Simulation summary

| formula | space group | system | theory | remark | result |
|---|---|---|---|---|---|
| Sc<sub>2</sub>Ge<sub>3</sub>S<sub>3</sub>Te<sub>3</sub> | R3m, rhombohedral | substitutional Mn on the Sc site (3-fold site), 1 out of 6 | r2SCAN+rVV10 | - | substitution energy 1.94 eV |
| intermetallic MgHfZrAg | P4mm, tetragonal | (110) surface, 11.1 Å thick film | HSE06 | - | density of states within about 0.2 eV of the Fermi level 0.670 states/eV per atom |
| Hf6In2S | Fm-3m | - | HSE06 | doubtful: it includes the strain energy of another functional's geometry | formation energy -0.50 eV/atom |
| Ti4NiC2 | Cmcm | Al substituting for Ni, 1 in 6 | LDA | doubtful: it includes the strain energy of another functional's geometry | substitution energy 0.60 eV |